First-principles data

Task: estimate the optB88-vdW result for RbAu3Si in R3m (+1% isotropic strain within the (11-20) plane).
Answer: atomic volume 24.0 Å^3/atom